Computed values

With r²SCAN, we obtain for an O atom (bonded to 1 In and 3 Zn; 3.19 Å from the defect) at an O vacancy holding one H (charge +1; as H on metal; the missing O was bonded to 1 In and 3 Zn; nearest metals Zn at 1.9 Å, Zn at 2.0 Å, Zn at 2.1 Å, Zn at 2.7 Å and In at 3.0 Å) in amorphous In-Zn oxide (In:Zn = 1:1) (remark: not checked against measurements; a learned potential made the glass; includes a lasting rearrangement of the glass; without the cell's charged background, about 0.2 eV higher per unit of positive charge; with the core hole its sign may differ) an initial-state contribution to the O 1s binding energy shift from the average over O atoms in the defect-free film of 0.37 eV and an O 1s binding energy shift in the initial-state approximation, relative to the same atom without the defect of 0.03 eV.

With transition-state theory on r²SCAN+rVV10, we obtain for the reaction C5HF6O2* + H2 → Hhfac + H* at a full inhibitor layer of hexafluoroacetylacetone (enol) (bound by Hhfac → C5HO2F6* + ½ H2; 2.0 per nm²) on bare W(110) (1.48 nm² cell, gas at 10 Pa) (remark: this method missed its lab check on layers' densities and losses; the adsorbed molecule has a nearly broken bond) a log10 of the site-normalised net rate (s⁻¹) at 150 °C, parallel reactions not considered of -42.5, a log10 of the site-normalised net rate (s⁻¹) at 250 °C, parallel reactions not considered of -30.6, a log10 of the site-normalised net rate (s⁻¹) at 350 °C, parallel reactions not considered of -22.5 and a log10 of the site-normalised net rate (s⁻¹) at 450 °C, parallel reactions not considered of -16.9.

Calculations on the Hf-P pair (HfSi–PSi) in β-Si3N4 (P63/m) (charge +1, C1 but nearly Cs symmetry, atom: the defect's P, with 4 N as neighbours) with r²SCAN yield an Einstein wavenumber ν̃_E in the stiffest direction with the remaining atoms held fixed of 667 cm⁻¹, a middle principal Einstein frequency of the atom with the rest of the lattice held fixed of 637 cm⁻¹ and a lowest vibrational wavenumber from the single-atom partial Hessian (all other atoms frozen) of 628 cm⁻¹.

Calculations on a cubic MgO (210) slab model (rock salt, Fm-3m, 5 cation layers, no substrate) (clean surface) with HSE06 on r²SCAN+rVV10 geometries (remark: not checked against measurements) yield a surface energy σ (mean of both faces) of 1.8 J m⁻², an energy relative to the bulk rock salt (Fm-3m) phase of 901.1 meV per cation and an absolute vacuum-level difference between the two surfaces of 0.01 eV.

With binary-encounter-Bethe (BEB) theory on Hartree-Fock orbitals with an ωB97M-V threshold, we obtain for gaseous HfMe(NMe2)2 (name: bis(dimethylamido)(methyl)hafnium) (remark: not checked against measurements; Hartree-Fock's electronic state may differ from DFT's) a maximum total electron-impact ionization cross section of 23.6 Å² and an electron energy at the peak of the ionisation cross section of 72 eV.

With RPBE-D3//r²SCAN+rVV10, we obtain for CH2F2 adsorbed on bare α-Al2O3(0001) (coverage 0.73 per nm², intact) (remark: not checked against measurements) an E_ads (negative for stable adsorption) of -0.73 eV.

With transition-state theory on r²SCAN+rVV10, we obtain for the reaction Hf-O-H* + GaMe3 → Hf-O-GaMe2* + CH4 (next cycle's ligand exchange; following O-H* + HfCl4 → O-HfCl3* + HCl and then O-HfCl3* + H2O → O-HfCl2(OH)* + HCl and then O-HfCl2(OH)* + H2O → O-HfCl(OH)2* + HCl and then O-HfCl(OH)2* + H2O → O-Hf(OH)3* + HCl; the grafted Hf is bonded to one O and one OH of the surface) on alpha-cristobalite SiO2 (101) surface, single silanol coverage 4.9 /nm² (1.63 nm² supercell) (remark: this method missed its lab check on barriers) a common logarithm of the barrier-crossing frequency per free site, in s⁻¹, from the gas at 1 Torr and 100 °C of 1.6, a common logarithm of the barrier-crossing frequency per free site, in s⁻¹, from the gas at 1 Torr and 200 °C of 1.1, a common logarithm of the barrier-crossing frequency per free site, in s⁻¹, from the gas at 1 Torr and 300 °C of 0.8, a common logarithm of the barrier-crossing frequency per free site, in s⁻¹, from the gas at 1 Torr and 400 °C of 0.6, a log10 of the surface reaction rate constant in s⁻¹, starting from the adsorbed state, at 100 °C of 3.2 and a log10 of the surface reaction rate constant in s⁻¹, starting from the adsorbed state, at 200 °C of 5.0.

With RPBE//rev-vdW-DF2, we obtain for CH2CHI_ads on copper (111) (remark: the same calculation in rev-vdW-DF2 missed its lab check) an adsorption energy (negative values indicate binding) of 0.26 eV and a formation energy referenced to gas-phase CH4, HI and H2 of 3.30 eV.

With LAK on r²SCAN geometries, we obtain for a Ga atom (bonded to 4 O; 3.16 Å from the defect) at an O vacancy (charge +2; the missing O was bonded to 2 In and 1 Ga; nearest metals In at 2.1 Å, In at 2.7 Å, Ga at 3.0 Å, Ga at 3.1 Å and Ga at 3.2 Å) in In-Ga-O in the amorphous phase (In:Ga at. ratio 1:1) (remark: such values missed their lab check; a learned potential made the glass; includes a lasting rearrangement of the glass) a nuclear quadrupole coupling constant C_Q of ⁷¹Ga of 12.4 MHz.

With RPBE//rev-vdW-DF2, we obtain for cyclo[C(C(CH2)2)CHCHC(CH3)CHCH]/Ru(10-15) adsorption system (remark: the same calculation in rev-vdW-DF2 missed its lab check) a ΔEf [CH4(g)/H2(g) reference] of 10.14 eV.

Calculations on gaseous RhBr(CO) (name: bromo(carbonyl)rhodium) with ωB97M-V without VV10//ωB97X-D3(BJ) (remark: not checked against measurements) yield an isotropic static electronic polarizability of 11.1 Å³.

Calculations on P-doped 2H-MoS2 (P63/mmc, 6.25% of S sites substituted, 2.3×10²¹ cm⁻³) (bulk layered structure, periodically repeated neutral impurities, r2SCAN+rVV10 lattice of the pure host, spin-orbit coupling not included) with TASK on r²SCAN+rVV10 geometries (remark: the same calculation in HSE06 missed its lab check) yield an optical mass of the pristine host at the same hole density with compensating jellium of 0.946 m_e and an unscreened intraband plasma energy ħω_p of the undoped host cell charged with an equal number of holes in jellium of 1.83 eV.